First-principles data

Within rev-vdW-DF2, the band of the Mo-Cl stretch of Cl bonded to Mo (mixed with the skeletal bend at Mo bonded to Cl and three O; one mode per cell) at the reacting site after the step O-SiMe3* + MoO2Cl2 → O-MoO2Cl* + SiMe3Cl (earlier: SiMe3(NMe2) binds at O-H and loses NMe2 as HNMe2) on α-cristobalite SiO2(101) surface with 4.9 single silanol groups per nm² (in-plane cell area of 1.6 nm²) (remark: not checked against measurements; the product may have lower forms; less sure, as it couples to atoms that were held) is found to have an absolute IR intensity A per cell (E-field perpendicular to the surface) of 22 km/mol.